Calculated properties

C6 Ta5 V1 (No. 12) | DFT (r2SCAN) | ΔE_f: -0.66 eV per atom